Computed values

Formula  Space group  Functional  K/G  Longitudinal wave velocity [km/s]  Transverse acoustic velocity [km/s]  Average elastic wave velocity v_m [km/s]  T_D [K]  Theoretical minimum κ_L [W/m-K]
RbUO2(NO3)3  R-3c  r²SCAN  4.06  2.16  0.93  1.05  127  0.37